## wurtzite ZnO with Na on 8.33% of the cation sites and Sc on 8.33% of the cation sites, stress-free, one quasi-random Zn40Na4Sc4O48 cell
r²SCAN+rVV10 results
volume per cation site: 24.19 Å³
c/a ratio: 1.576
mean internal parameter u: 0.3881

## polar Pca2₁ HfO$_2$ containing Gd on 6.25% of cation sites together with compensating O-site vacancies on 1.56% of O sites, (001) thin film, in-plane biaxial strain -2%, one Hf$_{30}$Gd$_2$O$_{63}$ quasirandom supercell, homogeneous ferroelectric switching along the Pbcm path in which O²⁻ penetrates the cation planes
r²SCAN+rVV10 results
remark: 4f levels left out
volume per cation site (at the transition state): 32.46 Å³
computed band gap (at the transition state): 3.48 eV

## antipolar orthorhombic (Pbca) Hf$_{0.5}$Zr$_{0.5}$O$_2$ doped with 6.25 cat.% Sn, epitaxially strained to the (111) plane of the polar phase at -2% biaxial strain, in its own lowest-energy orientation, single Hf$_{15}$Zr$_{15}$Sn$_2$O$_{64}$ SQS
r²SCAN+rVV10 results
volume per cation site: 32.56 Å³
mean in-plane stress (positive if tensile): -7.6 GPa

## polar orthorhombic (Pca21) ZrO2 with N on 3.12% of the anion sites and compensating vacancies on 1.56% of the O sites, (001) film at -2% biaxial strain, Zr32O61N2 cell, uniform polarization reversal with the polar and spacer layers swapping roles
r²SCAN+rVV10 results
volume per cation site (at the transition state): 33.13 Å³
computed band gap (at the transition state): 3.41 eV

## polar o-Hf$_{0.5}$Zr$_{0.5}$O$_2$ co-doped on the cation sublattice with Ba (6.25%) and Nb (12.5%), unstressed, one Hf$_{13}$Zr$_{13}$Nb$_4$Ba$_2$O$_{64}$ SQS, uniform polarization inversion, SA-type oxygen displacement across the cation planes, Pbcm structure on the path
r²SCAN+rVV10 results
volume per cation site (at the transition state): 33.85 Å³
computed band gap (at the transition state): 3.32 eV

## non-polar orthorhombic Hf$_{0.5}$Zr$_{0.5}$O$_2$ (space group Pbcn) co-doped with 3.12 cat.% Ca and 6.25 cat.% Ta, fully relaxed Zr$_{15}$Hf$_{14}$Ta$_2$CaO$_{64}$ supercell, one special quasi-random structure
r²SCAN+rVV10 results
volume per cation site: 36.73 Å³

## zinc blende Zn0.67Mg0.33O with uncompensated vacancies on 4.17% of the O sites, fully relaxed Zn$_{32}$Mg$_{16}$O$_{46}$ supercell, one special quasi-random structure
r²SCAN+rVV10 results
volume per cation site: 22.98 Å³

## antipolar orthorhombic (Pbca) ZrO$_2$ doped with 6.25 cat.% Eu, charge-compensated by oxygen vacancies on 1.56% of the O sites, fully relaxed Zr$_{30}$Eu$_2$O$_{63}$ supercell, one special quasi-random structure
r²SCAN+rVV10 results
volume per cation site: 34.13 Å³